Computed values

- V₂TaNbO₈ (010) (No. 71), 9.8 Å film: SCAN+rVV10 electronic density of states near the Fermi level (within about 0.2 eV) 0.255 states/eV per atom, spin polarisation in the vicinity of the Fermi level 98.42 %, largest atomic spin magnetic moment 2.244 μ_B
- alpha-CV₂ (001), 10.0 Å film: TASK electronic density of states near the Fermi level (within about 0.2 eV) 0.385 states/eV per atom
- Mg₂Y₃Sc, (101) thin film, about 14 Å thick ({301} on the underlying tetragonal axes), with Ca for the outermost Mg: DFT (r2SCAN) electronic density of states near the Fermi level (within about 0.2 eV) 1.521 states/eV per atom
- La₅RuTe₄, (001) thin film, about 10 Å thick (on the ordered crystal's own axes), with Ir for the outermost Ru: TM electronic density of states near the Fermi level (within about 0.2 eV) 0.849 states/eV per atom